Computed values

| crystal | symmetry | functional | remark | highest optical phonon frequency at Γ [cm^-1] |
|---|---|---|---|---|
| CsNaAu2 | P4/mmm | PBE | without LO-TO splitting | 144 |
| Mg2MoN2I | P-6m2, no. 187 | PET-MAD-S 1.6 (machine-learned potential) | doubtful: it relaxed to a cell whose proportions differ from the given one's by over 8%; without LO-TO splitting | 535 |